{"formula": "monoclinic IrBa6O2", "sg": "C2/m", "xc": "r²SCAN", "remark": "the magnetic order is undecided", "net magnetization [μ_B/atom]": 0.06}
{"formula": "HoAl3", "sg": "Pm-3m", "xc": "r²SCAN", "remark": "4f moments left out", "net magnetization [μ_B/atom]": 0.00}
{"formula": "tetragonal Bi2Lu2SrBa3O12", "sg": "P-4m2", "xc": "r²SCAN", "net magnetization [μ_B/atom]": 0.00}
{"formula": "InAsS4", "sg": "P2/m", "xc": "vdW-DF3-opt2", "net magnetization [μ_B/atom]": 0.00}
{"formula": "orthorhombic AlCoSc", "sg": "Amm2", "xc": "r²SCAN", "remark": "the magnetic order is undecided", "net magnetization [μ_B/atom]": 0.00}
{"formula": "tetragonal ThOSe", "sg": "P4/nmm", "xc": "r2SCAN+rVV10", "net magnetization [μ_B/atom]": 0.00}
{"formula": "triclinic CdLiBO3", "sg": "P-1", "xc": "rev-vdW-DF2", "net magnetization [μ_B/atom]": 0.00}
{"formula": "alpha-NdB3O6", "xc": "r²SCAN", "remark": "4f moments left out", "net magnetization [μ_B/atom]": 0.00}